A two-dimensional structure of MoSe2 (molybdenum selenide) was studied in HSEsol, where its theoretical lowest direct band-gap energy E_dir equals 2.123 eV.